Computed values

TiVCSi (space group P-3m1) by HSE06 hybrid DFT -> average DOS within approximately ±0.2 eV of the Fermi level 0.294 states/eV per atom, arithmetic mean of the Voigt and Reuss shear moduli 140.5 GPa, Young's modulus E in the Hill approximation 343.8 GPa, second-order elastic constant C<sub>11</sub> 346.0 GPa, second-order elastic constant C<sub>12</sub> 118.2 GPa, second-order elastic constant C<sub>13</sub> 138.0 GPa
Ca1 Co1 Ga2 Mg1 (space group P4/mmm) by r2SCAN meta-GGA -> average DOS within approximately ±0.2 eV of the Fermi level 0.243 states/eV per atom, spin polarization near the Fermi level 67.86 %, largest local magnetic moment (spin contribution) 0.914 μB
Al4 Mo1 Ni5 (space group P4/mmm), +1% equibiaxial strain in (001) by r2SCAN meta-GGA -> average DOS within approximately ±0.2 eV of the Fermi level 0.612 states/eV per atom, strain energy per atom 1.075 meV/atom, average of the two in-plane principal stresses (tension taken as positive) 1.675 GPa
Ge2 Te3 (space group P-31m) by r²SCAN+rVV10 -> average DOS within approximately ±0.2 eV of the Fermi level 0.363 states/eV per atom
Sc2Ni6B (space group Fm-3m), +2.4% uniaxial strain along [110], other dimensions held by DFT (PBEsol) -> average DOS within approximately ±0.2 eV of the Fermi level 0.661 states/eV per atom, strain energy per atom 3.350 meV/atom, stress along the uniaxial loading direction (positive for tension) 4.232 GPa
Co1 In1 Rh2 (space group I4/mmm) by vdW-DF2 -> average DOS within approximately ±0.2 eV of the Fermi level 1.326 states/eV per atom, average band velocity magnitude at E<sub>F</sub> 2.113 10⁵ m/s, spin polarization near the Fermi level -64.95 %, largest local magnetic moment (spin contribution) 1.963 μB
ZrNiSi (space group P-62m), on the lattice of ZrRuSi by SG4 -> average DOS within approximately ±0.2 eV of the Fermi level 0.492 states/eV per atom
Al6 Cu2 Ni1 Pt1 (space group P3m1), -0.5% equibiaxial strain in (0001) by r2SCAN meta-GGA -> average DOS within approximately ±0.2 eV of the Fermi level 0.183 states/eV per atom, strain energy per atom 0.691 meV/atom, average of the two in-plane principal stresses (tension taken as positive) -1.500 GPa
Au1 Sr4 Zn3 (space group Pmm2) by r²SCAN+rVV10 -> average DOS within approximately ±0.2 eV of the Fermi level 0.743 states/eV per atom
Ni6 Pd1 Pt1 (space group P-6m2), opposite spins on successive (0001) layers by DFT (PBEsol) (remark: doubtful) -> average DOS within approximately ±0.2 eV of the Fermi level 2.858 states/eV per atom
Nb6 Ni1 Pt1 (space group Pm-3) by r2SCAN meta-GGA -> average DOS within approximately ±0.2 eV of the Fermi level 1.100 states/eV per atom, arithmetic mean of the Voigt and Reuss shear moduli 87.89 GPa, Young's modulus E in the Hill approximation 230.6 GPa, second-order elastic constant C<sub>11</sub> 384.7 GPa, second-order elastic constant C<sub>12</sub> 113.6 GPa, second-order elastic constant C<sub>44</sub> 65.32 GPa
C54-titanium disilicide, under +1.5% shear between [100] and [001] by MS-B86bl -> average DOS within approximately ±0.2 eV of the Fermi level 0.355 states/eV per atom, strain energy per atom 1.074 meV/atom, shear component of the stress tensor 1.654 GPa
Mn1 Ni1 Y1 (space group Pmma) by WC -> average DOS within approximately ±0.2 eV of the Fermi level 1.227 states/eV per atom
Sb1 Se3 Te1 (space group P2<sub>1</sub>/m), 6 GPa by DFT-LDA -> average DOS within approximately ±0.2 eV of the Fermi level 0.171 states/eV per atom
B2 Co3 V1 (space group P6/mmm) by HSE12s (remark: doubtful: it relaxed to a cell whose proportions differ from the given one's by over 8%) -> average DOS within approximately ±0.2 eV of the Fermi level 0.464 states/eV per atom
As1 B1 Ba1 Ir2 (space group I4mm), under +5.4% shear between [110] and [001] by HSE06 hybrid DFT -> average DOS within approximately ±0.2 eV of the Fermi level 0.213 states/eV per atom